r2SCAN run on a-InGaZnO (In:Ga:Zn = 2:1:2), O atom (bonded to 2 Ga and 1 Zn; 2.50 Å from the defect) at interstitial H (charge +1; as a hydroxyl; nearest metals Ga at 2.5 Å, Ga at 2.5 Å, Zn at 2.6 Å, In at 2.7 Å and In at 2.7 Å) (remark: not checked against measurements; a learned potential made the glass; includes a lasting rearrangement of the glass; without the cell's charged background, about 0.2 eV higher per unit of positive charge; with the core hole its sign may differ) finished: initial-state contribution to the O 1s binding energy shift from the average over O atoms in the defect-free film = -0.09 eV, ΔEB(O 1s, initial state) with respect to the same site in the defect-free cell = -0.08 eV
r2SCAN run on a-InGaO (In:Ga = 3:1), O atom (bonded to 4 In; 2.80 Å from the defect) at an O vacancy (charge +2; the missing O was bonded to 3 In and 1 Ga; nearest metals In at 2.0 Å, In at 2.0 Å, Ga at 2.2 Å, In at 2.6 Å and Ga at 3.7 Å) (remark: not checked against measurements; a learned potential made the glass; without the cell's charged background, about 0.2 eV higher per unit of positive charge; with the core hole its sign may differ) finished: initial-state contribution to the O 1s binding energy shift from the average over O atoms in the defect-free film = -0.07 eV, ΔEB(O 1s, initial state) with respect to the same site in the defect-free cell = 0.32 eV
r2SCAN run on a-InZnO (In:Zn = 5:1), O atom (bonded to 4 In; 2.25 Å from the defect) at interstitial H (charge +1; as a hydroxyl; nearest metals Zn at 2.5 Å, In at 2.6 Å, In at 2.7 Å, In at 2.9 Å and In at 3.1 Å) (remark: not checked against measurements; a learned potential made the glass; without the cell's charged background, about 0.2 eV higher per unit of positive charge; with the core hole its sign may differ) finished: initial-state contribution to the O 1s binding energy shift from the average over O atoms in the defect-free film = -0.02 eV, ΔEB(O 1s, initial state) with respect to the same site in the defect-free cell = 0.12 eV
r2SCAN run on a-InGaZnO (In:Ga:Zn = 5:1:6), O atom (bonded to 2 In and 3 Zn; to 1 In and 3 Zn without the defect; 2.98 Å from the defect) at an O vacancy (charge 0; the missing O was bonded to 4 Zn; nearest metals Zn at 1.5 Å, Zn at 1.6 Å, Zn at 1.7 Å, Zn at 2.9 Å and Zn at 3.2 Å) (remark: not checked against measurements; a learned potential made the glass; with the core hole its sign may differ) finished: initial-state contribution to the O 1s binding energy shift from the average over O atoms in the defect-free film = -0.17 eV, ΔEB(O 1s, initial state) with respect to the same site in the defect-free cell = 0.09 eV
r2SCAN run on a-InZnO (In:Zn = 1:5), O atom (bonded to 1 In and 3 Zn; 3.01 Å from the defect) at an O vacancy holding two H (charge +2; as one H on metal and a hydroxyl; the missing O was bonded to 2 In and 2 Zn; nearest metals Zn at 1.9 Å, Zn at 1.9 Å, In at 2.6 Å, In at 2.9 Å and Zn at 3.3 Å) (remark: not checked against measurements; a learned potential made the glass; without the cell's charged background, about 0.2 eV higher per unit of positive charge; with the core hole its sign may differ) finished: initial-state contribution to the O 1s binding energy shift from the average over O atoms in the defect-free film = 0.39 eV, ΔEB(O 1s, initial state) with respect to the same site in the defect-free cell = -0.18 eV
r2SCAN run on a-GaZnO (Ga:Zn = 1:1), O atom (bonded to 2 Ga and 1 Zn; 3.34 Å from the defect) at interstitial H (charge -1; as a hydroxyl; nearest metals Zn at 2.4 Å, Ga at 2.5 Å, Ga at 2.6 Å, Zn at 2.7 Å and Ga at 3.0 Å) (remark: not checked against measurements; a learned potential made the glass; metals trap two of the electrons; includes a lasting rearrangement of the glass; without the cell's charged background, about 0.2 eV higher per unit of positive charge; with the core hole its sign may differ) finished: initial-state contribution to the O 1s binding energy shift from the average over O atoms in the defect-free film = 0.00 eV, ΔEB(O 1s, initial state) with respect to the same site in the defect-free cell = -0.17 eV
r2SCAN run on a-InZnO (In:Zn = 1:2), O atom (bonded to 2 In and 2 Zn; to 2 In and 3 Zn without the defect; 4.00 Å from the defect) at an O vacancy with one H 2.6 Å away (charge -1; as H on metal; the missing O was bonded to 2 In and 1 Zn; the metals nearest to the vacant site are Zn at 1.7 Å, In at 1.7 Å, In at 1.9 Å, In at 3.2 Å and Zn at 3.7 Å) (remark: not checked against measurements; a learned potential made the glass; metals trap two of the electrons, and in HSE06 such forms are almost never as stable as charge +1; without the cell's charged background, about 0.2 eV higher per unit of positive charge; with the core hole its sign may differ) finished: initial-state contribution to the O 1s binding energy shift from the average over O atoms in the defect-free film = -0.16 eV, ΔEB(O 1s, initial state) with respect to the same site in the defect-free cell = -0.05 eV
r2SCAN run on In2O3 with an amorphous structure, O atom (neighbours In at 2.05 Å (which has 4 O), In at 2.09 Å (5 O), In at 2.10 Å (6 O); 2.91 Å from the defect) at an O vacancy (charge 0; the missing O was bonded to 4 In; nearest metals In at 1.9 Å, In at 2.1 Å, In at 2.3 Å, In at 2.8 Å and In at 3.9 Å) (remark: not checked against measurements; a learned potential made the glass; the structure isn't a minimum in HSE06; it may ionize in a larger cell; with the core hole its sign may differ) finished: initial-state contribution to the O 1s binding energy shift from the average over O atoms in the defect-free film = -0.09 eV, ΔEB(O 1s, initial state) with respect to the same site in the defect-free cell = 0.41 eV